First-principles data

Mg6Ga3Sn [P21/c]
functional: DFT-r2SCAN
per-atom electron population of the occupied Ga(4s) states: 1.5
occupied Ga 4s band center relative to the Fermi level: -6.40 eV
per-atom electron population of the occupied Ga(4p) states: 3.2
occupied Ga 4p band center relative to the Fermi level: -2.71 eV
per-atom electron population of the occupied Sn(5s) states: 1.6
occupied Sn 5s band center relative to the Fermi level: -7.59 eV

Hf-Ru-Pt compound Hf₂RuPt₅ [Pbam]
functional: DFT-r2SCAN
Hf 5d partial density of states at the Fermi level per eV per Hf atom: 0.15
Ru 4d partial density of states at the Fermi level per eV per Ru atom: 1.31
Pt 5d partial density of states at the Fermi level per eV per Pt atom: 0.51

Y-Zn-In compound Y₄ZnIn₃ [P4/mmm]
functional: DFT-r2SCAN
G-modulus: 34.9 GPa
modulus of elasticity in tension: 88.5 GPa
Poisson's ratio ν: 0.27
density: 6.25 g/cm³
bulk modulus of elasticity: 63.8 GPa
universal anisotropy factor A_U: 1.5

YSc₂AuO (yttrium scandium gold oxide) [P4/mmm]
functional: DFT-r2SCAN
bulk resistivity times mean free path along the axis where the product is largest: 19.9 ×10⁻¹⁶ Ω m²